Calculated properties

GGA-PBEsol predicts that Mg7Zr2S11 in C2/m has a ΔE_f of -1.47 eV/atom.
r²SCAN predicts that BaMgGe in P-6m2 has a ΔE_f of -0.52 eV/atom.